{"formula": "non-crystalline In₂O₃", "case": "O atom (bonded to 4 In; 3.45 Å from the defect) at interstitial H (charge -1; as H on metal; nearest metals In at 1.9 Å, In at 2.0 Å, In at 2.9 Å, In at 3.3 Å and In at 3.4 Å)", "xc": "LAK on r2SCAN geometries", "remark": "such values missed their lab check; a learned potential made the glass; the structure isn't a minimum in HSE06; usually not the lowest form at this charge", "¹⁷O quadrupole coupling C_Q (eQV_zz/h) [MHz]": 2.38}
{"formula": "glassy Zr₂Al₂O₇", "case": "one Kr atom", "xc": "r2SCAN on r2SCAN+rVV10 geometries", "remark": "not checked against measurements; a learned potential made the glass; in some cells the gas only turns or shifts at the saddle, or a lower path may be missing, or what the saddle joins is unconfirmed, or the barrier is only a lower bound for its path", "median permeation barrier over 5 cells (highest point on the lowest-barrier path through the glass, relative to the free gas) [eV]": 6.66, "energy barrier for diffusion along the easiest path through the glass (highest point minus lowest-energy site, median of 5 supercells) [eV]": 4.44}
{"formula": "Cl-terminated Ge(001)-(2×1)", "case": "reaction SiH2(g) + Cl* → SiH2Cl* (insertion in a surface bond) at a surface Ge atom, 2.56 nm² surface cell", "xc": "r2SCAN+rVV10", "remark": "not checked against measurements; a structure isn't fully relaxed; other bonds change too", "E_rxn (product vs. separated reactants) [eV]": -3.38}
{"formula": "GeH(GeH₃)₂-GeH₃ as a germanium cluster model, Ge-Ge bond oxidized by H₂O₂(aq) with F⁻(aq)", "case": "one-step oxidation mechanism, with 3 additional explicit waters, etchant as a preformed complex at 1 M", "xc": "ωB97M-V/SMD//B3LYP-D4", "remark": "this method missed its lab check; the change with temperature is unreliable; ωB97M-V's barriers for Ge and SiGe are far above those from measured etch rates", "overall free-energy barrier ΔG‡ (80 °C, largest climb from the reactants or any earlier minimum) [kJ/mol]": 174.4, "log10 k (Eyring, per bond, k in s⁻¹, 80 °C, 1 M preassociated etchant)": -12.9}
{"formula": "Al–CH₃CH(CH₂)CH₃ bond scission in adsorbed Al(CH₃CH(CH₂)CH₃)2(EtCp) giving Al(CH₃CH(CH₂)CH₃)(EtCp)* + CH₃CH(CH₂)CH₃* on NiAl(100) with Al termination", "xc": "harmonic transition-state theory on RPBE//rev-vdW-DF2", "remark": "no saddle was found on the path", "reactive sticking coefficient at 300 °C (log10)": -2.9}
{"formula": "Ru2Al3", "sg": "I4/mmm", "case": "B migration by the interstitial mechanism", "xc": "RPBE on rescaled r2SCAN geometries", "remark": "not checked against measurements", "activation barrier for 3D migration neglecting zero-point vibrational energy [eV]": 1.98, "migration energy E_m for three-dimensional diffusion including r2SCAN ZPE [eV]": 1.95}
{"formula": "ZrSi₂ (zirconium disilicide)", "sg": "Cmcm", "case": "Ar bound to the Zr vacancy, Ar coordinated by 10 Si, vacancy formation energy included, Ar referenced to Ar gas and removed Zr to elemental Zr", "xc": "PBEsol on rescaled r2SCAN geometries", "remark": "not checked against measurements", "E_sol (no ZPE) [eV]": 8.17, "ΔE_sol (with r2SCAN ZPE correction) [eV]": 8.22}
{"formula": "rutile SnO2", "sg": "P42/mnm", "case": "Ir on Sn's site, charge +2, spin 1/2, about D2h symmetry, nucleus: Sn with 6 O at 2.05 to 2.08 Å, 5.87 Å from the atom with the most spin, mean of 4 alike", "xc": "PBEsol on HSE06 geometries", "net spin within the atom's Voronoi cell [electrons]": 0.000}
{"formula": "Al₂O₃ (amorphous, 7.2 surface OH per nm²)", "case": "C atom (in C8H25N4Zr; bonded to 3 H and N; one of 8 alike) of reacted Zr(NMe2)4 (turned into C8H25N4Zr (with H from the slab, on O)), adsorbed at a surface density of 0.45 × 10¹⁴ per cm²", "xc": "r2SCAN ΔSCF on r2SCAN+rVV10 geometries", "remark": "its lab check passed, but had no case like this; one small patch, and a learned potential made the glass; the surface is metastable, as it has a lower form; other products may be lower", "binding energy E_b of the carbon 1s level with respect to the vacuum level of the surface without adsorbates (calibrated to one measured line) [eV]": 290.34}
{"formula": "N(CH₃)₃ transfer from adsorbed AlH₂(N(CH₃)₃) to the Al-terminated Ni₂Al₃(101̄1) surface (leaving adsorbed AlH₂)", "xc": "r2SCAN+rVV10//rev-vdW-DF2", "remark": "this method puts whole depositions too far uphill", "reaction energy E_rxn, non-interacting separate adsorbates [eV]": 0.02}
{"formula": "amorphous Ga-Zn oxide (Ga:Zn = 1:1)", "case": "Ga atom (bonded to 4 O; 3.85 Å from the defect) (the lower in shift of 2 such) at an O vacancy (charge +2; the missing O was bonded to 1 Ga and 3 Zn; nearest metals Ga at 2.1 Å, Zn at 2.7 Å, Zn at 2.8 Å, Zn at 2.9 Å and Ga at 3.2 Å)", "xc": "r2SCAN meta-GGA", "remark": "not checked against measurements; a learned potential made the glass; includes a lasting rearrangement of the glass; without the cell's charged background, about 0.2 eV higher per unit of positive charge; with the core hole its sign may differ", "Ga 1s binding energy shift without final-state effects, relative to the Ga average in the defect-free film [eV]": -0.16, "initial-state Ga 1s core-level binding energy shift relative to the same atom in the defect-free structure [eV]": -0.18}
{"formula": "AlN (aluminium nitride)", "case": "Si–S defect pair (Si_{Al}–S_{N}), charge +1, spin 1/2, about Cs symmetry, nucleus: S with 3 Al at 2.23 to 2.27 Å and 1 Si at 2.30 Å, part of the defect, 2.3 Å from the atom with the most spin", "xc": "PBEsol on HSE06 geometries", "C_Q(³³S) [MHz]": -4.23, "net spin within the atom's Voronoi cell [electrons]": 0.007}